Simulation summary

When Ti2MoRh (P4/mmm) is calculated with DFT (r2SCAN), the volume is 15 Å³/atom.
We ran DFT (r2SCAN) on Pt6In5B2 (P-62m) and found that its interband ε2 (3 eV) is 15 and its interband ε2 (5 eV) is 8.4.
When Na3AuIn2 (Fd-3m) is calculated with DFT (r2SCAN), the field gradient Vzz (Na) is 1.15 ×10²¹ V/m², the field gradient's asymmetry (Na) is 0.62, the quadrupole coupling size (Na) is 2.90 MHz, the highest NQR line (Na) is 1.54 MHz, the field gradient Vzz (In) is -0.65 ×10²¹ V/m² and the field gradient's asymmetry (In) is 0.00.
When Ti4C2SbP (P-6m2) is calculated with DFT (r2SCAN) (remark: metallic, and in good metals electrons carry most of the heat), the electronic thermal conductivity by Wiedemann Franz at 300 K is 13 W/(m K), the bulk over shear modulus is 1.77, the longitudinal sound speed is 7.24 km/s, the transverse sound speed is 4.11 km/s, the mean sound speed is 4.57 km/s, the Debye temperature is 568 K and the minimum lattice thermal conductivity is 1.5 W/(m K).
When YIr5Si2 (Immm) is calculated with DFT (r2SCAN), the nearest neighbours (Ir–Si) is 2.31 Å and the nearest neighbours (Y–Si) is 3.11 Å.
When KMg2Cd2As3 (R-3m) is calculated with r2SCAN+rVV10 shifted to the HSE06 gap, the calculated onset above band gap is 0.05 eV, the onset of direct absorption at 10 per μm is 2.04 eV, the direct absorption at 589 nm is 11 per μm and the efficiency of an ideal solar cell 0.5 μm thick by direct absorption is 26.6 %.
We ran r2SCAN+U on ScPuF6 (Fm-3m) and found that its net moment is 0.6 μB/atom.
When Y5AuGa2 (I4/mcm) is calculated with DFT (r2SCAN), the interband ε2 (3 eV) is 6.8 and the interband ε2 (5 eV) is 8.7.